compound & system & functional & remark & ¹⁷O NMR quadrupolar coupling parameter C_Q [MHz] \\
\hline
low-density amorphous InGaZnO$_{4}$ (5.24 g/cm³) & O atom (bonded to 1 Ga and 2 Zn; 2.39 Å from the defect) at interstitial H (charge +1; as a hydroxyl; nearest metals In at 2.6 Å, Zn at 2.7 Å, Zn at 2.7 Å, Zn at 2.7 Å and Ga at 3.3 Å) & LAK on r2SCAN geometries & such values missed their lab check; a learned potential made the glass & 4.81 \\